SnGeTeSe (R3m), temperature: 300 by r2SCAN+rVV10 => lattice thermal conductivity along the c axis at 300 K (BTE, r2SCAN) 1.28 W/mK